Relaxed structures from a DFT study of the reaction SiHCl(g) → SiHCl* (addition to dangling bonds; the Si atom bridges the two sites) at the two atoms of one dimer (bare Si and bare Si) on otherwise H-covered 3C-SiC(001)-2×1

They can include metastable forms and reference structures, such as a clean host or a free molecule. Learned potentials proposed many of the starting structures, and made any amorphous part.

A slab (C48ClH31Si65), relaxed in r2SCAN+rVV10 with the first 48 atoms held:
145
Lattice="12.311 0 0 0 12.311 0 0 0 25" pbc="T T F"
H 1.539 1.739 6
H 4.617 1.739 6
H 7.694 1.739 6
H 10.772 1.739 6
H 1.539 4.416 6
H 4.617 4.416 6
H 7.694 4.416 6
H 10.772 4.416 6
H 1.539 7.895 6
H 4.617 7.895 6
H 7.694 7.895 6
H 10.772 7.895 6
H 1.539 10.572 6
H 4.617 10.572 6
H 7.694 10.572 6
H 10.772 10.572 6
Si 1.539 1.21 7.393
Si 4.617 1.21 7.393
Si 7.694 1.21 7.393
Si 10.772 1.21 7.393
Si 1.539 4.946 7.393
Si 4.617 4.946 7.393
Si 7.694 4.946 7.393
Si 10.772 4.946 7.393
Si 1.539 7.365 7.393
Si 4.617 7.365 7.393
Si 7.694 7.365 7.393
Si 10.772 7.365 7.393
Si 1.539 11.101 7.393
Si 4.617 11.101 7.393
Si 7.694 11.101 7.393
Si 10.772 11.101 7.393
C 0 1.539 8.399
C 3.078 1.539 8.399
C 6.156 1.539 8.399
C 9.233 1.539 8.399
C 0 4.617 8.399
C 3.078 4.617 8.399
C 6.156 4.617 8.399
C 9.233 4.617 8.399
C 0 7.694 8.399
C 3.078 7.694 8.399
C 6.156 7.694 8.399
C 9.233 7.694 8.399
C 0 10.772 8.399
C 3.078 10.772 8.399
C 6.156 10.772 8.399
C 9.233 10.772 8.399
Si 3.09 0 9.526
Si 6.144 0 9.525
Si 9.245 0 9.525
Si 12.299 0 9.526
Si 3.089 3.077 9.455
Si 6.146 3.078 9.456
Si 9.243 3.078 9.456
Si 12.3 3.077 9.455
Si 3.09 6.156 9.527
Si 6.145 6.156 9.531
Si 9.243 6.156 9.531
Si 12.298 6.156 9.527
Si 3.088 9.234 9.454
Si 6.146 9.232 9.458
Si 9.243 9.232 9.458
Si 12.3 9.234 9.454
C 1.539 3.078 10.534
C 7.694 3.08 10.531
C 1.539 9.233 10.533
C 7.694 9.227 10.537
C 1.539 0 10.575
C 4.616 0 10.626
C 7.694 0 10.571
C 10.773 0 10.626
C 4.616 3.076 10.584
C 10.773 3.076 10.584
C 1.539 6.156 10.574
C 4.617 6.156 10.634
C 7.694 6.156 10.589
C 10.772 6.156 10.634
C 4.614 9.236 10.583
C 10.775 9.236 10.583
Si 1.539 1.552 11.623
Si 7.694 1.553 11.617
Si 1.539 4.605 11.623
Si 7.694 4.606 11.636
Si 1.539 7.707 11.622
Si 1.539 10.759 11.623
Si 7.694 10.758 11.617
Si 4.617 1.55 11.716
Si 10.772 1.55 11.716
Si 4.608 4.596 11.715
Si 10.78 4.596 11.715
Si 4.604 7.717 11.715
Si 7.694 7.699 11.65
Si 10.785 7.717 11.715
Si 4.616 10.762 11.715
Si 10.773 10.761 11.715
C 0.019 1.546 12.759
C 3.058 1.546 12.759
C 6.177 1.54 12.754
C 9.212 1.54 12.754
C 0.023 4.611 12.761
C 3.054 4.611 12.761
C 6.169 4.578 12.757
C 9.22 4.578 12.757
C 0.026 7.701 12.76
C 3.052 7.701 12.76
C 6.156 7.73 12.766
C 9.233 7.73 12.766
C 0.02 10.766 12.759
C 3.058 10.766 12.759
C 6.176 10.77 12.753
C 9.213 10.77 12.753
Si 6.449 6.149 13.738
Si 8.94 6.15 13.738
Si 0.348 0 13.789
Si 2.73 0 13.789
Si 6.504 -0.001 13.785
Si 8.885 -0.001 13.785
Si 0.349 3.077 13.806
Si 2.729 3.077 13.806
Si 6.501 3.057 13.815
Si 8.888 3.057 13.815
Si 0.338 6.156 13.795
Si 2.74 6.156 13.795
Si 0.349 9.235 13.806
Si 2.729 9.235 13.806
Si 6.501 9.255 13.813
Si 8.888 9.254 13.813
H 3.438 0 15.094
H 5.792 -0.001 15.088
H 9.597 -0.001 15.088
H 11.951 0 15.094
H 3.446 3.08 15.106
H 5.773 3.06 15.108
H 9.615 3.06 15.108
H 11.943 3.08 15.107
H 3.492 6.156 15.08
H 11.896 6.156 15.08
H 3.448 9.231 15.105
H 11.941 9.231 15.105
H 5.779 9.27 15.111
H 9.609 9.27 15.111
Si 7.694 6.243 15.665
H 7.694 7.625 16.203
Cl 7.694 4.857 17.184
